r2SCAN meta-GGA run on LaAu2GaAl4 [P4/nmm] finished: free-carrier plasma energy without interband screening = 4.68 eV, minimum Drude plasma frequency over polarization directions = 2.92 eV, lowest-energy plasmon = 13.75 eV, absorptance averaged over the solar spectrum in the opaque limit = 42 %, VLT (10 nm film) = 26 %, hyperbolic bandwidth = 0.00 eV
r2SCAN meta-GGA run on TiFe2Pt3 [Pmmm] finished: free-carrier plasma energy without interband screening = 5.14 eV, minimum Drude plasma frequency over polarization directions = 3.75 eV, lowest-energy plasmon = 22.88 eV, absorptance averaged over the solar spectrum in the opaque limit = 39 %, VLT (10 nm film) = 14 %, hyperbolic bandwidth = 0.00 eV
r2SCAN meta-GGA run on Ba2YZn6 [P6/mmm] finished: free-carrier plasma energy without interband screening = 4.22 eV, minimum Drude plasma frequency over polarization directions = 3.94 eV, lowest-energy plasmon = 10.59 eV, plasmonic FOM (−Re ε/Im ε) at 633 nm = 1.1, absorptance averaged over the solar spectrum in the opaque limit = 33 %, VLT (10 nm film) = 46 %
r2SCAN meta-GGA run on GdOs2 [P63/mmc] finished: free-carrier plasma energy without interband screening = 4.00 eV, minimum Drude plasma frequency over polarization directions = 3.78 eV, lowest-energy plasmon = 15.38 eV, plasmonic FOM (−Re ε/Im ε) at 633 nm = 0.12, absorptance averaged over the solar spectrum in the opaque limit = 37 %, VLT (10 nm film) = 16 %
r2SCAN meta-GGA run on Y2GaSi2 [C2/m] finished: free-carrier plasma energy without interband screening = 2.88 eV, minimum Drude plasma frequency over polarization directions = 2.50 eV, lowest-energy plasmon = 15.03 eV, absorptance averaged over the solar spectrum in the opaque limit = 47 %, VLT (10 nm film) = 25 %, hyperbolic bandwidth = 0.00 eV
r2SCAN meta-GGA run on CaMn4P12 [Im-3] finished: free-carrier plasma energy without interband screening = 1.87 eV, lowest-energy plasmon = 20.50 eV, absorptance averaged over the solar spectrum in the opaque limit = 56 %, VLT (10 nm film) = 26 %, interband ε2 averaged over 800–2500 nm = 18
r2SCAN meta-GGA run on Ti2MnIr2ZnAl2 [P-4m2] finished: free-carrier plasma energy without interband screening = 2.90 eV, minimum Drude plasma frequency over polarization directions = 2.40 eV, lowest-energy plasmon = 18.87 eV, absorptance averaged over the solar spectrum in the opaque limit = 49 %, VLT (10 nm film) = 15 %, hyperbolic bandwidth = 0.00 eV
r2SCAN meta-GGA run on Ti2TaZn3 [P4/mmm] finished: free-carrier plasma energy without interband screening = 4.77 eV, minimum Drude plasma frequency over polarization directions = 3.25 eV, lowest-energy plasmon = 15.92 eV, absorptance averaged over the solar spectrum in the opaque limit = 43 %, VLT (10 nm film) = 25 %, hyperbolic bandwidth = 0.00 eV
r2SCAN meta-GGA run on ZrSi2-type hafnium digermanide finished: free-carrier plasma energy without interband screening = 3.88 eV, minimum Drude plasma frequency over polarization directions = 2.45 eV, lowest-energy plasmon = 18.52 eV, absorptance averaged over the solar spectrum in the opaque limit = 42 %, VLT (10 nm film) = 18 %, hyperbolic bandwidth = 0.00 eV
r2SCAN meta-GGA run on Ba2PdAl3 [P63/mmc] finished: free-carrier plasma energy without interband screening = 3.63 eV, minimum Drude plasma frequency over polarization directions = 3.52 eV, lowest-energy plasmon = 10.73 eV, absorptance averaged over the solar spectrum in the opaque limit = 45 %, VLT (10 nm film) = 28 %, hyperbolic bandwidth = 0.00 eV
r2SCAN meta-GGA run on IrPtSn2 [Pmma] finished: free-carrier plasma energy without interband screening = 6.30 eV, minimum Drude plasma frequency over polarization directions = 5.17 eV, lowest-energy plasmon = 15.71 eV, plasmonic FOM (−Re ε/Im ε) at 633 nm = 0.42, absorptance averaged over the solar spectrum in the opaque limit = 37 %, VLT (10 nm film) = 33 %
r²SCAN+rVV10 run on YZrBi [P4/nmm] finished: free-carrier plasma energy without interband screening = 3.26 eV, minimum Drude plasma frequency over polarization directions = 1.82 eV, lowest-energy plasmon = 15.24 eV, absorptance averaged over the solar spectrum in the opaque limit = 53 %, VLT (10 nm film) = 34 %, hyperbolic bandwidth = 0.00 eV
r2SCAN meta-GGA run on YPdPtSi2 [P4/nmm] finished: free-carrier plasma energy without interband screening = 5.06 eV, minimum Drude plasma frequency over polarization directions = 3.87 eV, lowest-energy plasmon = 17.83 eV, plasmonic FOM (−Re ε/Im ε) at 633 nm = 0.37, absorptance averaged over the solar spectrum in the opaque limit = 42 %, VLT (10 nm film) = 41 %
r2SCAN meta-GGA run on Dy3Ir3Ga8 [Immm] finished: free-carrier plasma energy without interband screening = 2.96 eV, minimum Drude plasma frequency over polarization directions = 2.19 eV, lowest-energy plasmon = 14.63 eV, absorptance averaged over the solar spectrum in the opaque limit = 46 %, VLT (10 nm film) = 23 %, hyperbolic bandwidth = 0.00 eV
r2SCAN meta-GGA run on LaRh5Ge2 [Immm] finished: free-carrier plasma energy without interband screening = 3.80 eV, minimum Drude plasma frequency over polarization directions = 3.49 eV, lowest-energy plasmon = 20.07 eV, plasmonic FOM (−Re ε/Im ε) at 633 nm = 0.13, absorptance averaged over the solar spectrum in the opaque limit = 38 %, VLT (10 nm film) = 21 %
r2SCAN meta-GGA run on ordered Ga0.375Al0.625 [Fmmm] finished: free-carrier plasma energy without interband screening = 12.08 eV, minimum Drude plasma frequency over polarization directions = 11.90 eV, lowest-energy plasmon = 14.94 eV, plasmonic FOM (−Re ε/Im ε) at 633 nm = 2.5, absorptance averaged over the solar spectrum in the opaque limit = 8 %, VLT (10 nm film) = 7 %